First-principles data

| Crystal | Symmetry | Case | Theory | Remark | Result |
|---|---|---|---|---|---|
| MgNiSn2O6 | R3 | spins alternating (10-11) planes | HSE06 | - | net moment 0.00 μB/atom |
| Au2MnSn | #225 | +0.75% uniaxial strain along [111] | PBEsol+DMFT | - | largest lasting moment of a d shell in the paramagnet 3.796 μB; largest instantaneous moment of a d shell 3.878 μB |
| Pd3Pt3Ta2 | #47 | - | HSE06 | - | calculated band gap 0.00 eV |
| AlF8Nb | #38 | - | evGW0@r²SCAN | - | onset of strong absorption (10 per μm) 10.94 eV; reflectance at 589 nm 2.760 %; refractive index at 589 nm 1.399; extinction coefficient at 589 nm 0.000; refractive index at 193 nm 1.449; extinction coefficient at 193 nm 0.000 |
| Ba2NiPdO6 | R3 | - | PET-OMat-S (machine-learned potential) | - | elastic constant C44 40.50 GPa; Poisson's ratio (Hill average) 0.342; longitudinal speed of sound in a polycrystal 4.402 km/s; transverse speed of sound in a polycrystal 2.158 km/s; elastic Debye temperature 290.5 K |
| AgCu | #123 | - | PBEsol | - | lowest optical phonon at the zone centre (negative if imaginary) 149.9 cm⁻¹ |
| NbSSe | #6 | - | LAK | doubtful: it includes the strain energy of another functional's geometry | energy of formation -1.00 eV/atom |
| K2MnS2 | Ibam | - | r2SCAN | - | net moment 1.00 μB/atom |
| Au2GaInTe4 | #121 | - | r2SCAN | - | density 7.136 g/cm³; mean distance to the nearest neighbour 2.706 Å; lattice constant a 6.324 Å; lattice constant c 12.67 Å; mean distance from the Au site to its 4 nearest neighbours 2.723 Å |
| Na4SrCSe | P-6m2 | - | MACE-MPA-0 (machine-learned potential) | doubtful: it relaxed to a cell whose proportions differ from the given one's by over 8% | energy of formation 0.09 eV/atom |
| CdCl6InK | #149 | - | PBEsol | - | elastic constant C33 14.85 GPa; elastic constant C44 7.17 GPa; Poisson's ratio (Hill average) 0.319; longitudinal speed of sound in a polycrystal 2.947 km/s; transverse speed of sound in a polycrystal 1.519 km/s; elastic Debye temperature 164.4 K |
| B13C2 | R-3m | - | BEEF-vdW | - | energy of formation -0.10 eV/atom |